Calculated properties

* RbLaS2 in R-3m, #166, free holes: r2SCAN + SOC max. power factor/τ (T = 300 K) 21 ×10¹⁰ W/(m K² s), max. power factor/τ (T = 600 K) 39 ×10¹⁰ W/(m K² s), max. power factor/τ (T = 900 K) 47 ×10¹⁰ W/(m K² s)
* MgHg2Te3 in Cmc2_1, #36, free holes: HSE06 + SOC max. power factor/τ (T = 300 K) 4.9 ×10¹⁰ W/(m K² s), max. power factor/τ (T = 600 K) 14 ×10¹⁰ W/(m K² s), max. power factor/τ (T = 900 K) 25 ×10¹⁰ W/(m K² s)
* half-Heusler ErPtSb, conduction-band electrons: r2SCAN + SOC (remark: The undoped crystal's own electrons and holes change the coefficient by 10 μV/K or more up to 10¹⁸ per cm³ at 600 K and up to 10¹⁹ at 900 K, and the second set's often at heavier doping and lower temperature too. Those values hang on the gap, and on giving electrons and holes the same relaxation time. In the DFT code and without spin-orbit coupling, HSE06 gives these bands a gap of 0.67 eV) maximum power factor per unit relaxation time (PF/τ) for Seebeck magnitudes ≥ 100 μV/K at 300 K 22 ×10¹⁰ W/(m K² s)
* RbZn(HSeO3)2Br in P2/c, #13, free holes: HSE06 + SOC max. power factor/τ (T = 300 K) 10 ×10¹⁰ W/(m K² s), max. power factor/τ (T = 600 K) 12 ×10¹⁰ W/(m K² s), max. power factor/τ (T = 900 K) 12 ×10¹⁰ W/(m K² s)
* SrGaPO in P6_3mc, #186, free holes: HSE06 + SOC maximum power factor per unit relaxation time (PF/τ) for Seebeck magnitudes ≥ 100 μV/K at 300 K 11 ×10¹⁰ W/(m K² s)
* Cu3VTe3Se in R3m, #160, free holes: r2SCAN + SOC (remark: The undoped crystal's own electrons and holes change the coefficient by 10 μV/K or more up to 10¹⁸ per cm³ at 600 K and up to 10¹⁹ at 900 K, and the second set's often at heavier doping and lower temperature too. Those values hang on the gap, and on giving electrons and holes the same relaxation time. r2SCAN usually makes a gap too narrow. HSE06 gives these bands a gap of 1.03 eV) maximum power factor per unit relaxation time (PF/τ) for Seebeck magnitudes ≥ 100 μV/K at 300 K 2.6 ×10¹⁰ W/(m K² s), maximum power factor per unit relaxation time (PF/τ) for Seebeck magnitudes ≥ 100 μV/K at 600 K 23 ×10¹⁰ W/(m K² s)
* CuScHfSe4 in Imma, #74, conduction-band electrons: r2SCAN + SOC (remark: The undoped crystal's own electrons and holes change the coefficient by 10 μV/K or more up to 10¹⁹ per cm³ at 300 K, up to 10¹⁹ at 600 K and up to 10²⁰ at 900 K, and the second set's often at heavier doping and lower temperature too. Those values hang on the gap, and on giving electrons and holes the same relaxation time. r2SCAN usually makes a gap too narrow. HSE06 gives these bands a gap of 0.47 eV) max. power factor/τ (T = 300 K) 4.3 ×10¹⁰ W/(m K² s), max. power factor/τ (T = 600 K) 16 ×10¹⁰ W/(m K² s), max. power factor/τ (T = 900 K) 32 ×10¹⁰ W/(m K² s)
* ZnSeO3·H2O in P2_1/c, #14, conduction-band electrons: r2SCAN + SOC max. power factor/τ (T = 300 K) 11 ×10¹⁰ W/(m K² s), max. power factor/τ (T = 600 K) 16 ×10¹⁰ W/(m K² s), max. power factor/τ (T = 900 K) 16 ×10¹⁰ W/(m K² s)
* Ba3V2S8 in R-3m, #166, conduction-band electrons: HSE06 + SOC max. power factor/τ (T = 300 K) 14 ×10¹⁰ W/(m K² s), max. power factor/τ (T = 600 K) 17 ×10¹⁰ W/(m K² s), max. power factor/τ (T = 900 K) 17 ×10¹⁰ W/(m K² s)
* monoclinic LiYO2, conduction-band electrons: HSE06 + SOC max. power factor/τ (T = 300 K) 2.9 ×10¹⁰ W/(m K² s), max. power factor/τ (T = 600 K) 8.1 ×10¹⁰ W/(m K² s), max. power factor/τ (T = 900 K) 14 ×10¹⁰ W/(m K² s)
* half-Heusler HfIrSb in F-43m, #216, conduction-band electrons: r2SCAN + SOC max. power factor/τ (T = 300 K) 14 ×10¹⁰ W/(m K² s), max. power factor/τ (T = 600 K) 45 ×10¹⁰ W/(m K² s), max. power factor/τ (T = 900 K) 73 ×10¹⁰ W/(m K² s)
* Au2SeS in Cm, #8, conduction-band electrons: r2SCAN + SOC (remark: The undoped crystal's own electrons and holes change the coefficient by 10 μV/K or more up to 10¹⁸ per cm³ at 300 K, up to 10¹⁹ at 600 K and up to 10²⁰ at 900 K, and the second set's often at heavier doping and lower temperature too. Those values hang on the gap, and on giving electrons and holes the same relaxation time. r2SCAN usually makes a gap too narrow. HSE06 gives these bands a gap of 0.55 eV) max. power factor/τ (T = 300 K) 9.2 ×10¹⁰ W/(m K² s), max. power factor/τ (T = 600 K) 24 ×10¹⁰ W/(m K² s), max. power factor/τ (T = 900 K) 40 ×10¹⁰ W/(m K² s)